Computed values

Task: estimate the B3LYP-D4/C-PCM result for the first transition state in the aqueous oxidation of the Ge-Ge bond of Ge(GeH3)(OH)F-GeH3 (a cluster model of germanium) by H2O2 (3 further explicit waters, etchant at 1 mol/L, multistep oxidation; at this point: Ge-O forms and 2 H transfers).
Answer: Ge-Ge distance (bond to the leaving group) 2.449 Å, magnitude of the imaginary frequency 520 cm-1, Ge-O distance (forming bond) 2.059 Å and angle between the forming bond and the bond to the leaving group 88 degrees

Task: estimate the B3LYP-D4/C-PCM result for the second intermediate in the aqueous cleavage of the Ge-Ge bond of GeH(OH)2-GeH3 (a cluster model of germanium) by HF with H3O⁺ (3 further explicit waters, etchant at 1 mol/L, its parts already together, associative path; at this point: with the bond broken and a new group on the center).
Answer: Ge-Ge distance (bond to the leaving group) 4.272 Å, Ge-F distance (new bond) 1.782 Å and angle between the new bond and the bond to the leaving group 139 degrees

Task: estimate the B3LYP-D4/C-PCM result for the second transition state in the aqueous oxidation of the Ge-Ge bond of GeH(GeH3)(OH)-GeH3 (a cluster model of germanium) by peracetic acid with HF (3 further explicit waters, etchant at 1 mol/L, its parts already together, multistep oxidation; at this point: 2 Ge-O bonds form, Ge-Ge breaks and O-O breaks).
Answer: Ge-Ge distance (bond to the leaving group) 2.591 Å, magnitude of the imaginary frequency 503 cm-1, Ge-O distance (forming bond) 3.221 Å and angle between the forming bond and the bond to the leaving group 91 degrees

Q: What does B3LYP-D4/C-PCM give for the first intermediate in the aqueous cleavage of the Ge-Ge bond of Ge(GeH3)2(OH)-GeH3 (a cluster model of germanium) by HF with H3O⁺ (3 further explicit waters, etchant at 1 mol/L, its parts already together, associative path; at this point: adduct)?
A: The Ge-Ge distance (bond to the leaving group) is 2.444 Å, the Ge-F distance (new bond) is 1.945 Å and the angle between the new bond and the bond to the leaving group is 97 degrees.

Q: What does B3LYP-D4/C-PCM give for the intermediate in the aqueous cleavage of the Ge-Ge bond of Ge(OGeH3)(GeH3)2-GeH3 (a cluster model of germanium under its native oxide) by HF (3 further explicit waters, etchant at 1 mol/L, direct path with no adduct; at this point: with the bond broken and a new group on the center)?
A: The Ge-Ge distance (bond to the leaving group) is 4.057 Å, the Ge-F distance (new bond) is 1.822 Å and the angle between the new bond and the bond to the leaving group is 172 degrees.